Calculated properties

gaseous GaMe2(OSiH3), name: dimethyl(siloxo)gallium; binary-encounter-Bethe (BEB) theory on G0W0 levels//ωB97X-D3(BJ) (remark: not checked against measurements); total electron-impact ionization cross section at 100 eV: 14.9 Å²; total electron-impact ionization cross section at 200 eV: 12.0 Å²; total electron-impact ionization cross section at 500 eV: 7.28 Å²; total electron-impact ionization cross section at 1000 eV: 4.51 Å²
gaseous CH2=CF, name: 1-fluorovinyl radical; binary-encounter-Bethe (BEB) theory on G0W0 levels//ωB97X-D3(BJ) (remark: not checked against measurements); total electron-impact ionization cross section at 100 eV: 5.50 Å²; total electron-impact ionization cross section at 200 eV: 4.64 Å²; total electron-impact ionization cross section at 500 eV: 2.86 Å²; total electron-impact ionization cross section at 1000 eV: 1.77 Å²